Computed values

* Mg2Rh5GeP2 (P4/mbm): r²SCAN average Bader charge of Mg 1.66 e, average Bader charge of Rh -0.56 e, average Bader charge of Ge 0.14 e, average Bader charge of P -0.33 e